PBEsol gives orthorhombic NiPt3V6 in Amm2 (remark: doubtful: a label or description may not fit the structure that was computed) a mixing energy relative to V3Ni2 and V3Pt2 in the I4/mmm structure of 0.826 meV atom⁻¹.
SOGGA predicts that V3NiPt in Cmcm (remark: doubtful: the cell and its end members may not have kept one structure) has a mixing energy relative to V3Ni2 and V3Pt2 in the I4/mmm structure of -21.16 meV atom⁻¹.